DFT results

* H-transfer step from adsorbed CH3C(O)CHCCHC to the Ir(111) surface, CH3C(O)CHCCHC* → CH2C(O)CHCCHC* + H*: optB88-vdW//rev-vdW-DF2 (remark: not checked against measurements) energy change of the surface reaction, each species adsorbed on its own -0.08 eV
* bare Ru(0001), reaction HfCp2Me2 → Hf(C5H5)Me2* + C5H5* (HfCp2Me2 = bis(cyclopentadienyl)dimethylhafnium), 1.01 nm² cell: rev-vdW-DF2//r²SCAN+rVV10 (remark: not checked against measurements) ΔE$_{rxn}$ (separated reactants → adsorbed products) -3.34 eV
* α-cristobalite SiO$_2$(101) terminated by 4.9 non-geminal single silanol groups per nm², reaction Hf-O-H* + TiCl4 → Hf-O-TiCl3* + HCl (next cycle's ligand exchange; following O-H* + HfCl4 → O-HfCl3* + HCl and then O-HfCl3* + H2O → O-HfCl2(OH)* + HCl and then O-HfCl2(OH)* + H2O → O-HfCl(OH)2* + HCl and then O-HfCl(OH)2* + H2O → O-Hf(OH)3* + HCl; the grafted Hf is bonded to one O and one OH of the surface), surface cell area 1.63 nm²: RPBE//r²SCAN+rVV10 (remark: not checked against measurements; other bonds change too) reaction energy from separated reactants to separated products 0.35 eV, energy of reaction from isolated reactants to adsorbed products, before any product desorbs 0.62 eV, energy needed to release the adsorbed product into the gas phase -0.27 eV
* elementary step CHNCH* → HCN* + CH* on IrAl(110) with mixed Al/Ir termination: rev-vdW-DF2 (remark: not checked against measurements) energy change of the surface reaction, each species adsorbed on its own 0.44 eV